* KMnCO3F in P-6c2, hexagonal, Vac_O[0], 42 atoms/cell: GW (G0W0 from r2SCAN) (remark: not the ground state) calculated widest gap near the Fermi level 4.877 eV, calculated gap between filled and empty levels 4.877 eV